Relaxed structures from a DFT study of Ag on Al's site in Al7BN8 (Cm)

They can include metastable forms and reference structures, such as a clean host or a free molecule. Learned potentials proposed many of the starting structures, and made any amorphous part.

A periodic cell (AgAl41B6N48, charge -4), relaxed in r2SCAN with forces of up to 0.33 eV/Å left:
96
Lattice="9.7657 0 0.0055 4.8829 -9.1373 0.0027 -0.0177 0 -10.5579" pbc="T T T"
N 7.533 -9.13 -10.486
N 7.993 -3.064 -10.539
Al 4.87 -3.049 -10.549
Al 9.85 -3.027 -10.537
Al 12.247 -7.6 -9.723
Al 2.481 -4.604 -9.724
N 10.369 -4.55 -9.659
Al 7.36 -4.544 -9.653
N 5.428 -7.59 -9.6
Al 7.311 -7.612 -9.615
N 5.491 -4.589 -9.642
Al 7.356 -1.559 -9.636
Al 2.424 -1.502 -9.592
N 10.302 -1.53 -9.582
N 10.453 -7.384 -9.526
N 5.561 -1.772 -9.495
Al 9.836 -7.617 -7.869
N 3.033 -4.675 -7.886
Al 4.95 -4.584 -7.868
Al 9.838 -4.565 -7.884
N 7.904 -7.737 -7.776
Al 4.922 -7.586 -7.838
N 12.795 -7.509 -7.847
N 7.917 -4.455 -7.805
Al 4.954 -1.526 -7.84
Al 9.808 -1.543 -7.823
N 3.022 -1.404 -7.755
N 7.912 -1.656 -7.746
B 12.213 -6.112 -7.07
N 10.418 -9.133 -6.984
Al 12.259 -9.111 -6.965
N 5.529 -6.084 -6.958
Al 7.371 -6.089 -6.959
N 10.56 -6.071 -7.022
Al 2.503 -3.088 -6.967
N 5.704 -3.071 -6.974
N 10.425 -3.062 -6.986
B 7.333 -3.033 -6.968
N 0.812 -0.001 -7.008
B 2.458 -0.009 -6.983
N 12.722 -6.092 -5.612
N 7.89 -3.044 -5.392
N 3.003 -0.011 -5.392
Al 9.796 -9.125 -5.257
Al 9.929 -6.079 -5.256
Al 9.793 -3.062 -5.26
Al 5.008 -9.135 -5.246
N 12.897 -9.096 -5.226
Al 4.818 -6.088 -5.209
N 8.039 -6.085 -5.248
N 3.133 -3.108 -5.232
Al 5.005 -3.07 -5.243
N 5.543 -7.605 -4.381
Al 7.409 -7.586 -4.355
N 10.401 -7.614 -4.37
N 5.539 -4.581 -4.354
Al 2.52 -1.583 -4.357
N 10.404 -1.552 -4.372
N 5.49 -1.522 -4.383
Al 7.374 -1.477 -4.357
Al 12.327 -7.501 -4.284
Al 2.574 -4.691 -4.269
Al 7.399 -4.6 -4.347
N 10.408 -4.544 -4.338
Al 4.89 -7.559 -2.623
Al 9.904 -7.639 -2.555
Al 4.864 -4.625 -2.603
Al 9.889 -4.572 -2.559
Al 4.961 -1.548 -2.563
N 7.965 -1.519 -2.561
Al 9.838 -1.503 -2.591
N 7.956 -7.484 -2.52
N 7.958 -4.718 -2.511
N 3.038 -1.57 -2.525
N 12.81 -7.925 -2.45
N 2.989 -4.217 -2.412
N 5.852 -0.059 -1.991
Al 12.361 -6.093 -1.903
N 5.499 -9.102 -1.786
B 7.367 -0.058 -1.761
Al 7.341 -9.096 -1.699
N 5.763 -6.099 -1.726
B 7.371 -6.1 -1.718
N 10.477 -6.091 -1.733
N 5.534 -3.098 -1.728
Al 7.376 -3.088 -1.709
B 2.46 -2.967 -1.68
N 10.576 -2.995 -1.713
N 7.896 -6.092 -0.108
N 12.912 -6.085 -0.074
N 2.982 -2.996 -0.08
N 7.916 -0.052 -0.102
Ag 4.822 -0.016 -0.091
Al 4.958 -9.134 -0.005
Al 4.998 -6.096 -0.005
Al 9.807 -6.092 -0.011

A periodic cell (AgAl41B6N48, charge -3, atomic moments summing to 0.4 μB), relaxed in r2SCAN with forces of up to 0.30 eV/Å left:
96
Lattice="9.7657 0 0.0055 4.8829 -9.1373 0.0027 -0.0177 0 -10.5579" pbc="T T T"
Al 4.972 -6.088 -10.541
Al 9.756 -6.112 -10.545
N 12.879 -6.095 -10.54
Al 9.855 -3.053 -10.536
Al 4.872 -3.029 -10.547
N 7.997 -3.047 -10.543
N 2.675 -0.003 -10.532
Al 12.242 -7.608 -9.656
Al 7.359 -1.535 -9.659
N 5.434 -7.597 -9.612
Al 7.32 -7.62 -9.643
Al 2.468 -4.622 -9.646
N 5.476 -4.569 -9.637
N 10.359 -4.571 -9.634
Al 7.35 -4.521 -9.644
Al 2.438 -1.523 -9.645
N 10.318 -1.543 -9.61
N 10.441 -7.413 -9.512
N 5.558 -1.727 -9.516
Al 4.927 -7.598 -7.852
Al 4.95 -4.576 -7.864
Al 9.833 -4.565 -7.861
N 7.905 -7.733 -7.811
Al 9.836 -7.626 -7.844
N 12.796 -7.493 -7.765
N 3.028 -4.695 -7.796
N 7.912 -4.449 -7.793
N 7.913 -1.652 -7.768
Al 4.955 -1.516 -7.848
Al 9.809 -1.543 -7.85
N 3.025 -1.412 -7.812
N 5.538 -6.088 -6.989
Al 7.38 -6.103 -6.973
N 10.585 -6.067 -6.979
B 12.212 -6.098 -6.981
N 5.702 -3.073 -6.98
N 10.42 -3.053 -6.985
Al 2.496 -3.041 -6.975
B 7.33 -3.046 -6.983
N 0.798 -0.001 -7.035
B 2.449 -0.003 -7.031
N 5.525 -0.002 -6.955
Al 7.364 -0.004 -6.964
N 2.966 -0.003 -5.498
N 12.76 -6.086 -5.388
N 7.878 -3.057 -5.39
Al 4.893 -6.1 -5.269
Al 9.776 -3.042 -5.265
Al 0.148 -0.001 -5.26
N 8.016 -6.096 -5.245
Al 9.89 -6.076 -5.246
Al 5.007 -3.066 -5.247
N 3.133 -3.046 -5.247
Al 4.854 -0.002 -5.22
N 8.026 -0.003 -5.239
N 5.541 -7.591 -4.38
N 10.388 -7.601 -4.379
Al 2.5 -4.537 -4.35
N 5.505 -1.54 -4.381
Al 7.377 -1.5 -4.351
N 10.422 -1.55 -4.378
Al 7.437 -7.635 -4.331
Al 12.259 -7.643 -4.348
N 5.5 -4.607 -4.342
Al 7.382 -4.607 -4.348
N 10.383 -4.535 -4.339
Al 2.553 -1.508 -4.333
Al 9.807 -7.687 -2.574
N 12.895 -7.696 -2.553
Al 5.01 -7.604 -2.599
Al 9.832 -4.603 -2.559
Al 4.949 -4.538 -2.562
Al 4.924 -1.455 -2.577
N 8.015 -1.45 -2.557
Al 9.895 -1.537 -2.596
N 7.88 -7.357 -2.472
N 7.922 -4.659 -2.514
N 3.04 -4.485 -2.517
N 2.998 -1.786 -2.476
N 5.957 -0.003 -2.031
N 0.669 -0.001 -1.796
Al 2.545 -0.003 -1.782
B 7.432 -0.003 -1.774
N 5.702 -6.061 -1.725
B 7.337 -6.06 -1.697
N 10.422 -6.124 -1.725
Al 12.266 -6.126 -1.707
B 2.454 -3.084 -1.699
N 10.586 -3.079 -1.72
N 5.539 -3.018 -1.726
Al 7.383 -3.017 -1.709
Ag 4.83 0 -0.201
N 7.865 -6.063 -0.097
N 2.982 -3.08 -0.1
N 7.948 -0.003 -0.14
Al 0.115 -0.001 -0.022

A periodic cell (AgAl41B6N48, charge -1, atomic moments summing to 0.8 μB), relaxed in r2SCAN with forces of up to 0.18 eV/Å left:
96
Lattice="9.7657 0 0.0055 4.8829 -9.1373 0.0027 -0.0177 0 -10.5579" pbc="T T T"
N 7.879 -9.135 -10.504
Al 14.611 -9.135 -10.455
Al 5.007 -6.124 -10.533
N 12.901 -6.105 -10.538
N 8.018 -3.029 -10.541
Al 9.888 -3.009 -10.529
N 12.792 -9.136 -10.193
Al 2.485 -4.603 -9.661
Al 7.368 -4.532 -9.658
N 5.522 -7.619 -9.603
Al 7.394 -7.625 -9.618
N 5.496 -4.597 -9.649
N 10.378 -4.535 -9.646
Al 2.51 -1.509 -9.62
N 10.404 -1.513 -9.599
Al 12.243 -7.535 -9.529
N 10.406 -7.32 -9.491
N 5.522 -1.813 -9.494
Al 7.36 -1.599 -9.532
Al 4.961 -4.578 -7.871
Al 9.845 -4.554 -7.868
N 7.914 -7.741 -7.764
Al 4.951 -7.589 -7.845
Al 9.825 -7.596 -7.816
N 3.042 -4.673 -7.812
N 7.926 -4.462 -7.81
Al 4.943 -1.536 -7.818
Al 9.833 -1.544 -7.841
N 3.033 -1.394 -7.766
N 12.808 -7.421 -7.706
N 7.924 -1.715 -7.709
N 5.694 -9.134 -7.009
N 10.43 -9.134 -7.005
Al 12.271 -9.136 -7.011
N 5.544 -6.081 -6.98
Al 7.379 -6.086 -6.977
B 12.228 -6.077 -6.968
N 10.592 -6.049 -6.977
N 5.709 -3.082 -6.979
B 7.346 -3.058 -6.971
N 10.427 -3.051 -6.976
Al 2.496 -3.048 -6.978
B 2.449 0 -6.997
N 7.864 -9.136 -5.392
N 12.758 -6.054 -5.381
N 7.875 -3.081 -5.383
Al 5.002 -9.135 -5.262
Al 9.764 -9.135 -5.292
N 12.889 -9.136 -5.27
Al 4.886 -6.091 -5.271
Al 9.874 -6.048 -5.262
Al 4.99 -3.084 -5.265
Al 9.768 -3.042 -5.268
N 8.003 -6.081 -5.244
N 3.12 -3.053 -5.246
Al 7.355 -1.521 -4.45
N 5.504 -7.596 -4.36
Al 7.381 -7.586 -4.372
N 10.363 -7.599 -4.42
Al 12.238 -7.613 -4.447
Al 2.498 -1.548 -4.374
N 5.481 -1.533 -4.422
N 10.387 -1.536 -4.358
N 5.494 -4.605 -4.338
Al 7.371 -4.604 -4.345
Al 2.488 -4.532 -4.347
N 10.377 -4.527 -4.335
N 12.823 -7.751 -2.611
Al 4.975 -7.636 -2.584
Al 9.824 -7.575 -2.629
Al 4.955 -4.566 -2.569
Al 9.838 -4.567 -2.566
Al 4.94 -1.557 -2.631
Al 9.859 -1.497 -2.581
N 7.941 -1.385 -2.614
N 7.915 -7.493 -2.524
N 7.922 -4.678 -2.51
N 3.04 -4.457 -2.512
N 3.032 -1.642 -2.527
B 7.258 0 -2.28
N 10.705 -9.134 -2.156
N 5.506 -9.135 -1.671
Al 7.367 -9.136 -1.683
N 5.706 -6.099 -1.739
B 7.34 -6.085 -1.703
N 10.429 -6.091 -1.728
Al 12.266 -6.124 -1.695
B 2.456 -3.05 -1.704
N 5.545 -3.041 -1.73
Al 7.381 -3.011 -1.697
N 10.588 -3.031 -1.735
N 7.877 -6.079 -0.138
N 2.994 -3.056 -0.14
Ag 10.069 -9.136 -0.032
Al 9.771 -6.042 0
Al 4.886 -3.091 -0.003

A periodic cell (AgAl41B6N48, charge +1, atomic moments summing to 0.8 μB), relaxed in r2SCAN with forces of up to 0.14 eV/Å left:
96
Lattice="9.7657 0 0.0055 4.8829 -9.1373 0.0027 -0.0177 0 -10.5579" pbc="T T T"
N 8.065 -9.134 -10.528
Al 14.567 -9.133 -10.498
Al 5.015 -6.109 -10.537
N 12.901 -6.1 -10.53
N 8.017 -3.033 -10.532
Al 9.896 -3.023 -10.533
N 12.643 -9.134 -10.239
Al 2.489 -4.591 -9.653
N 5.503 -7.644 -9.622
Al 7.398 -7.635 -9.624
N 5.493 -4.561 -9.644
N 10.377 -4.57 -9.641
Al 7.371 -4.542 -9.65
Al 2.513 -1.496 -9.626
N 10.381 -1.488 -9.618
Al 12.275 -7.487 -9.483
N 10.393 -7.35 -9.466
N 5.511 -1.782 -9.473
Al 7.393 -1.644 -9.488
Al 4.954 -4.58 -7.862
Al 9.839 -4.552 -7.859
N 7.898 -7.743 -7.773
Al 4.974 -7.594 -7.832
Al 9.79 -7.606 -7.761
N 3.04 -4.68 -7.811
N 7.925 -4.454 -7.809
Al 4.909 -1.527 -7.766
Al 9.855 -1.539 -7.828
N 3.017 -1.391 -7.777
N 12.825 -7.434 -7.7
N 7.94 -1.701 -7.704
N 5.697 -9.134 -7.001
B 7.32 -9.136 -6.982
N 10.431 -9.135 -6.998
N 5.545 -6.077 -6.983
Al 7.375 -6.077 -6.974
N 10.594 -6.062 -6.993
B 12.238 -6.075 -6.963
Al 2.491 -3.056 -6.977
N 5.711 -3.069 -6.997
B 7.355 -3.061 -6.967
N 10.427 -3.054 -6.98
Al 7.391 0.001 -6.989
N 12.756 -6.053 -5.388
N 7.873 -3.083 -5.391
N 2.982 0.001 -5.401
Al 5 -9.135 -5.256
Al 9.762 -9.136 -5.281
N 12.891 -9.136 -5.26
Al 4.885 -6.086 -5.271
Al 9.877 -6.051 -5.262
Al 4.995 -3.083 -5.265
N 3.127 -3.049 -5.252
Al 9.768 -3.047 -5.268
N 8.01 -6.085 -5.249
Al 12.248 -7.61 -4.45
Al 7.365 -1.526 -4.453
N 5.497 -7.593 -4.361
Al 7.37 -7.584 -4.385
N 10.372 -7.605 -4.416
Al 2.489 -4.528 -4.352
Al 2.486 -1.551 -4.387
N 5.489 -1.528 -4.418
N 10.379 -1.54 -4.359
N 5.495 -4.6 -4.34
Al 7.372 -4.608 -4.349
N 10.378 -4.533 -4.336
Al 9.799 -7.556 -2.655
Al 4.915 -1.579 -2.658
N 12.817 -7.764 -2.599
Al 4.983 -7.63 -2.588
Al 4.953 -4.562 -2.573
Al 9.836 -4.572 -2.57
Al 9.867 -1.503 -2.586
N 7.936 -1.374 -2.602
N 7.904 -7.49 -2.531
N 7.918 -4.683 -2.505
N 3.035 -4.454 -2.509
N 3.02 -1.646 -2.534
B 7.27 -0.002 -2.289
N 5.798 0 -2.144
N 5.521 -9.135 -1.665
Al 7.391 -9.136 -1.699
N 5.7 -6.092 -1.739
B 7.329 -6.081 -1.716
N 10.425 -6.108 -1.721
Al 12.266 -6.119 -1.696
B 2.445 -3.054 -1.718
N 5.541 -3.027 -1.724
Al 7.382 -3.018 -1.698
N 10.582 -3.039 -1.736
Ag 10.262 -9.128 -0.059
N 7.859 -6.091 -0.132
N 2.975 -3.042 -0.136
Al 9.738 -6.034 -0.021
Al 4.853 -3.097 -0.025

A periodic cell (AgAl41B6N48, charge +1, atomic moments summing to 2.3 μB), relaxed in r2SCAN with forces of up to 0.16 eV/Å left:
96
Lattice="9.7657 0 0.0055 4.8829 -9.1373 0.0027 -0.0177 0 -10.5579" pbc="T T T"
N 7.913 -9.136 -10.502
Al 14.622 -9.134 -10.485
Al 5.008 -6.104 -10.536
N 12.897 -6.096 -10.539
N 8.014 -3.038 -10.54
Al 9.89 -3.027 -10.532
N 12.751 -9.136 -10.266
N 5.493 -7.623 -9.61
Al 7.364 -7.624 -9.614
Al 2.488 -4.597 -9.65
N 5.494 -4.564 -9.639
N 10.377 -4.57 -9.637
Al 7.37 -4.537 -9.648
Al 2.48 -1.51 -9.616
N 10.373 -1.508 -9.607
Al 12.288 -7.514 -9.525
N 10.409 -7.362 -9.498
N 5.525 -1.769 -9.503
Al 7.404 -1.619 -9.529
Al 4.953 -4.585 -7.859
Al 9.837 -4.547 -7.857
N 7.906 -7.739 -7.775
Al 4.964 -7.592 -7.831
Al 9.798 -7.607 -7.78
N 3.038 -4.684 -7.808
N 7.923 -4.451 -7.806
Al 4.916 -1.526 -7.784
Al 9.845 -1.54 -7.828
N 3.024 -1.396 -7.777
N 12.814 -7.44 -7.716
N 7.93 -1.695 -7.72
N 5.701 -9.134 -7.007
N 10.428 -9.135 -7.001
Al 12.271 -9.136 -6.99
N 5.546 -6.08 -6.979
Al 7.378 -6.079 -6.971
N 10.593 -6.065 -6.998
B 12.233 -6.076 -6.973
Al 2.494 -3.055 -6.974
N 5.711 -3.067 -7
B 7.349 -3.061 -6.975
N 10.428 -3.051 -6.977
B 2.443 0.001 -6.989
N 12.757 -6.059 -5.39
N 7.874 -3.077 -5.393
N 2.982 0 -5.398
Al 5.007 -9.135 -5.26
Al 9.76 -9.135 -5.285
N 12.897 -9.136 -5.266
Al 4.888 -6.087 -5.27
Al 9.884 -6.056 -5.26
Al 5.002 -3.077 -5.262
Al 9.77 -3.046 -5.267
N 8.018 -6.086 -5.246
N 3.135 -3.048 -5.249
N 5.501 -7.593 -4.359
Al 7.374 -7.584 -4.381
N 10.38 -7.617 -4.401
Al 12.257 -7.616 -4.447
Al 7.376 -4.607 -4.353
Al 2.493 -4.528 -4.356
Al 2.49 -1.551 -4.383
N 5.497 -1.515 -4.404
Al 7.375 -1.519 -4.449
N 10.383 -1.539 -4.357
N 5.499 -4.599 -4.341
N 10.382 -4.534 -4.338
N 12.823 -7.76 -2.597
Al 4.983 -7.627 -2.586
Al 9.801 -7.545 -2.645
Al 4.954 -4.566 -2.575
Al 9.837 -4.567 -2.573
Al 4.918 -1.589 -2.647
Al 9.867 -1.504 -2.583
N 7.941 -1.376 -2.599
N 7.91 -7.495 -2.524
N 7.919 -4.684 -2.509
N 3.037 -4.451 -2.512
N 3.026 -1.64 -2.527
B 7.312 0 -2.244
N 10.705 -9.135 -2.093
N 5.512 -9.134 -1.677
Al 7.366 -9.136 -1.693
N 5.705 -6.091 -1.736
B 7.332 -6.083 -1.71
N 10.428 -6.099 -1.72
Al 12.269 -6.112 -1.701
B 2.449 -3.053 -1.712
N 5.544 -3.034 -1.721
Al 7.385 -3.024 -1.703
N 10.587 -3.039 -1.732
Ag 10.105 -9.134 -0.066
N 7.861 -6.088 -0.128
N 2.977 -3.046 -0.131
Al 9.74 -6.027 -0.018
Al 4.856 -3.105 -0.019

A periodic cell (AgAl104B15N120, charge -2), relaxed in r2SCAN with forces of up to 0.10 eV/Å left:
240
Lattice="9.7746 -9.1373 5.2844 -9.7746 -9.1373 -5.2844 4.8652 -9.1373 -10.5552" pbc="T T T"
Al 0.056 -22.847 -13.137
Al 0.063 -19.785 -13.139
N -1.842 -19.694 -13.07
Al 0.034 -16.789 -13.124
Al -4.853 -16.735 -13.113
Al 0.05 -13.706 -13.139
N -1.788 -16.947 -12.738
N 0.815 -21.321 -12.289
N 0.671 -18.294 -12.255
Al -2.4 -15.251 -12.253
N -4.246 -15.221 -12.256
N 0.811 -15.235 -12.291
B -2.418 -18.234 -12.197
N 2.971 -21.3 -10.68
N 2.971 -15.231 -10.676
N -1.916 -12.176 -10.673
N 3.079 -24.298 -10.574
N -1.922 -18.313 -10.568
Al -0.028 -18.277 -10.551
Al 4.866 -15.227 -10.552
Al -0.017 -12.183 -10.559
Al 0.117 -21.313 -10.534
N 3.13 -18.267 -10.53
Al -4.898 -15.22 -10.546
N -1.772 -15.199 -10.496
Al 0.098 -15.23 -10.54
N 3.132 -12.195 -10.542
Al 2.486 -13.676 -9.651
Al 2.486 -10.702 -9.658
N 5.04 -25.925 -9.625
Al 2.477 -22.855 -9.646
N 5.476 -22.813 -9.637
N 0.611 -19.771 -9.627
Al 2.488 -19.758 -9.646
N 5.483 -19.816 -9.633
N 0.6 -16.774 -9.635
Al 2.479 -16.781 -9.649
N -4.282 -16.72 -9.624
Al -2.397 -16.712 -9.632
N 5.489 -16.723 -9.634
N -4.286 -13.717 -9.625
Al -2.407 -13.72 -9.629
N 0.606 -13.681 -9.639
N 5.488 -13.736 -9.635
N 0.607 -10.692 -9.639
N 5.487 -10.636 -9.637
Al 4.951 -22.862 -7.86
Al 0.067 -19.81 -7.854
Al 4.952 -19.787 -7.854
Al 9.828 -19.815 -7.857
Al 4.954 -16.761 -7.855
Al 0.063 -16.735 -7.859
Al 9.831 -16.742 -7.856
Al -4.821 -13.679 -7.85
Al 0.066 -13.708 -7.862
Al 4.955 -13.688 -7.858
Al -4.827 -10.652 -7.853
Al 0.074 -10.642 -7.863
Al 4.968 -10.649 -7.857
N 3.031 -22.962 -7.801
N 7.911 -22.706 -7.785
N 7.914 -19.916 -7.797
N 3.033 -19.669 -7.799
N 3.033 -16.873 -7.806
N -1.854 -16.617 -7.782
N 7.915 -16.627 -7.8
N -1.852 -13.816 -7.785
N 7.913 -13.834 -7.795
N 3.036 -13.577 -7.809
N -6.742 -10.799 -7.836
N 3.039 -10.77 -7.809
N -1.836 -10.534 -7.806
N 2.992 -7.46 -7.721
N 0.657 -21.317 -6.988
Al 2.499 -21.324 -6.985
N 5.698 -21.319 -7.011
B 7.334 -21.332 -6.998
N 10.421 -21.326 -6.991
N 0.814 -18.27 -7.017
B 2.451 -18.274 -6.998
N 5.544 -18.273 -6.992
Al 7.39 -18.273 -6.972
N 10.57 -18.28 -7.027
N -4.068 -15.218 -7.012
B -2.435 -15.221 -6.989
N 0.653 -15.222 -6.999
Al 2.495 -15.224 -6.995
N 5.707 -15.227 -7.015
B 7.344 -15.225 -6.996
N 10.412 -15.226 -7.004
B -7.315 -12.173 -7.002
N -4.231 -12.167 -6.99
Al -2.39 -12.165 -6.979
N 0.823 -12.175 -7.022
B 2.458 -12.163 -7.007
N 5.54 -12.177 -6.996
Al 7.384 -12.176 -6.979
N -4.027 -9.129 -7.025
B -2.419 -9.131 -7.007
N 0.66 -9.14 -6.987
Al 2.497 -9.129 -6.967
N 5.697 -9.13 -6.981
N 2.978 -18.27 -5.411
N 12.706 -18.324 -5.445
N -1.911 -15.221 -5.396
N 7.886 -15.233 -5.398
N -6.798 -12.201 -5.405
N 2.983 -12.165 -5.426
N -6.551 -9.269 -5.356
N -1.886 -9.133 -5.4
N 2.976 -6.08 -5.372
N 3.134 -21.319 -5.261
Al 5.011 -21.313 -5.253
Al 0.124 -18.271 -5.257
Al 4.882 -18.269 -5.275
N 8.043 -18.269 -5.251
Al -0.01 -15.221 -5.281
N 3.137 -15.223 -5.276
Al 5.017 -15.228 -5.257
Al 9.803 -15.24 -5.265
Al -4.902 -12.158 -5.273
N -1.741 -12.172 -5.262
Al 0.13 -12.172 -5.266
Al 4.885 -12.185 -5.28
Al -4.755 -9.139 -5.259
Al 0.001 -9.13 -5.275
Al 9.938 -18.26 -5.246
N 8.015 -12.185 -5.245
N 3.134 -9.132 -5.237
Al 5.014 -9.136 -5.238
Al 0.128 -6.089 -5.249
N 0.61 -19.82 -4.368
Al 2.492 -19.829 -4.373
N 5.501 -19.764 -4.354
Al 7.386 -19.755 -4.362
Al -2.391 -16.78 -4.363
N 5.515 -16.775 -4.365
Al 7.399 -16.781 -4.361
N 0.608 -16.72 -4.369
Al 2.494 -16.711 -4.373
N 10.461 -16.724 -4.353
Al 12.43 -16.712 -4.362
N -4.274 -13.67 -4.363
Al -2.393 -13.656 -4.372
N 0.611 -13.721 -4.376
Al 2.492 -13.716 -4.41
N 5.516 -13.682 -4.367
Al 7.396 -13.684 -4.363
Al -2.374 -10.683 -4.365
Al -7.263 -10.586 -4.37
N 0.621 -10.631 -4.356
Al 2.501 -10.624 -4.361
N -4.254 -7.59 -4.352
Al -2.391 -7.583 -4.367
N 0.622 -7.636 -4.351
Al 2.502 -7.638 -4.353
N 0.615 -4.539 -4.352
Al 2.496 -4.529 -4.359
N 10.372 -13.719 -4.345
N -4.232 -10.69 -4.349
N 5.481 -10.696 -4.337
Al 7.366 -10.717 -4.323
Ag -7.287 -7.422 -4.235
Al 0.079 -16.752 -2.577
Al 9.889 -16.757 -2.588
Al 4.965 -16.741 -2.58
N 3.054 -16.624 -2.562
N 3.051 -13.757 -2.618
Al 0.075 -13.685 -2.59
Al 4.961 -13.721 -2.587
Al 9.843 -13.691 -2.568
Al 0.084 -10.668 -2.577
Al 4.95 -10.654 -2.562
Al 0.077 -7.599 -2.578
Al 4.959 -7.618 -2.567
Al 0.074 -4.578 -2.577
N -1.846 -16.873 -2.529
N 7.962 -16.872 -2.525
N -1.843 -13.561 -2.54
N 7.932 -13.579 -2.512
N -1.823 -10.778 -2.523
N 7.922 -10.797 -2.491
N 3.036 -10.518 -2.511
N 3.044 -7.733 -2.508
N -1.833 -7.491 -2.521
N -1.84 -4.701 -2.526
N 3.042 -4.448 -2.52
N 0.813 -15.209 -1.756
N 0.66 -18.271 -1.73
Al 2.509 -18.255 -1.695
Al -2.388 -15.213 -1.725
B 2.472 -15.154 -1.745
N 5.573 -15.232 -1.729
Al 7.404 -15.235 -1.7
N 10.584 -15.215 -1.716
B 12.215 -15.245 -1.698
B -2.422 -12.175 -1.723
N 0.667 -12.178 -1.718
Al 2.51 -12.18 -1.703
N 5.708 -12.187 -1.726
B 7.34 -12.189 -1.702
Al -2.369 -9.139 -1.704
N 0.827 -9.13 -1.732
B 2.459 -9.133 -1.715
N 5.543 -9.136 -1.709
Al 7.384 -9.136 -1.695
B -2.432 -6.095 -1.721
N 0.664 -6.089 -1.711
Al 2.505 -6.085 -1.698
Al -2.377 -3.052 -1.711
N 0.823 -3.046 -1.741
N 3.047 -14.981 -0.353
N 7.869 -12.192 -0.11
N 2.986 -9.127 -0.114
Al 0.104 -15.225 0.012
Al 4.855 -15.243 -0.015
N 8.032 -15.229 0.032
Al 0.006 -12.183 0
Al 5.001 -12.196 0.029
Al 9.766 -12.185 0.01
N 3.132 -12.149 0.031
Al 0.137 -9.134 0.024
Al 4.884 -9.139 0.008
N 8.02 -9.136 0.03
N 3.141 -6.093 0.028
Al 5.017 -6.083 0.03
Al 0.149 -3.043 0.023
Al 2.499 -13.691 0.889
N 5.499 -13.742 0.926
Al 7.373 -13.748 0.918
Al 2.497 -10.682 0.918
N 5.503 -10.64 0.919
Al 7.383 -10.636 0.913
Al 2.503 -7.579 0.916
N 5.501 -7.637 0.919
Al 2.505 -4.595 0.912
N 7.932 -10.551 2.744
Al 9.854 -10.645 2.7
B 7.338 -9.156 3.566
Al 9.752 -9.158 5.265
